First-principles data

formula, symmetry, functional, calculated E_gap [eV]
alluaudite-type NaFe3(PO4)3, -, HSE, 1.23
As2Se, P-3m1, HSE, 0.00
C15H17NO2, P-1, r2SCAN+rVV10, 3.46
Cr2FeC, Pnma, r²SCAN, 0.00